| crystal | space group | system | theory | result |
|---|---|---|---|---|
| GeSi3 | R3m | +1.6% biaxial strain in the (0001) plane, other dimensions held | LDA | energy relative to the unstrained structure 7.095 meV atom⁻¹; mean biaxial stress (tension positive) 3.330 GPa |
| orthorhombic SrHfO3 | No. 63 | (001)-plane biaxial strain: +2%, cell clamped out of plane | PET-MAD-S 1.6+D3(BJ) (machine-learned potential) | energy relative to the unstrained structure 12.80 meV atom⁻¹; mean biaxial stress (tension positive) 7.335 GPa |
| trigonal CdZn3Se3Te | No. 156 | uniaxially strained by -0.75% along [11-20] | SevenNet-0 (machine-learned potential) | energy relative to the unstrained structure 0.166 meV atom⁻¹; uniaxial normal stress (compression negative) -0.255 GPa |
| rhombohedral Ge5SSe2Te2 | No. 160 | +1% equibiaxial strain in (0001) | GGA-PBEsol | energy relative to the unstrained structure 1.611 meV atom⁻¹; mean biaxial stress (tension positive) 1.088 GPa |
| Janus SnSSe | - | uniaxially strained by +3% along [11-20] | r2SCAN+D3(BJ) | energy relative to the unstrained structure 6.909 meV atom⁻¹; uniaxial normal stress (compression negative) 2.939 GPa |
| tetragonal AgInGeSe4 | No. 82 | uniaxially strained by +1% along [001] | r²SCAN | energy relative to the unstrained structure 0.225 meV atom⁻¹; uniaxial normal stress (compression negative) 0.273 GPa |
| orthorhombic MgCdZn4Se2Te4 | No. 21 | +3.6% shear deformation between [100] and [010] | GGA-PBEsol | energy relative to the unstrained structure 2.713 meV atom⁻¹; shear stress σ_s 0.872 GPa |
| tetragonal Ba2BeN2 | No. 139 | uniaxially strained by +0.75% along [100] | r²SCAN | energy relative to the unstrained structure 0.308 meV atom⁻¹; uniaxial normal stress (compression negative) 0.643 GPa |
| tetragonal InGa2AlSb4 | No. 111 | +1% equibiaxial strain in (001) | SevenNet-l3i5 (machine-learned potential) | energy relative to the unstrained structure 0.934 meV atom⁻¹; mean biaxial stress (tension positive) 0.478 GPa |
| triclinic AlIn3N2PAs | No. 1 | uniaxially strained by -3% along [001] | GGA-PBEsol | energy relative to the unstrained structure 5.822 meV atom⁻¹; uniaxial normal stress (compression negative) -3.176 GPa |
| orthorhombic Ga3AlP2As2 | No. 42 | +5.4% shear deformation between [010] and [001] | PET-OMAD-S (machine-learned potential) | energy relative to the unstrained structure 10.42 meV atom⁻¹; shear stress σ_s 2.864 GPa |
| delafossite CuInO2 | - | uniaxially strained by +1% along [0001] | PET-MAD-S 1.6+D3(BJ) (machine-learned potential) | energy relative to the unstrained structure 1.020 meV atom⁻¹; uniaxial normal stress (compression negative) 2.494 GPa |
| Ag2HgGeTe4 | I-4 | +1.5% biaxial strain in the (001) plane | MACE-MPA-0 (machine-learned potential) | energy relative to the unstrained structure 1.380 meV atom⁻¹; mean biaxial stress (tension positive) 0.438 GPa |
| tetragonal Ba2IrO4 | No. 139 | uniaxially strained by -0.5% along [110] | MACE-MPA-0 (machine-learned potential) | energy relative to the unstrained structure 0.159 meV atom⁻¹; uniaxial normal stress (compression negative) -0.644 GPa |
| TaNbCo2Si2 | P-4m2 | +0.75% biaxial strain in the (001) plane | GGA-PBEsol | energy relative to the unstrained structure 1.984 meV atom⁻¹; mean biaxial stress (tension positive) 2.934 GPa |
| orthorhombic Si7C | No. 25 | uniaxially strained by -1.6% along [100] | HSE03 | energy relative to the unstrained structure 2.629 meV atom⁻¹; uniaxial normal stress (compression negative) -2.971 GPa |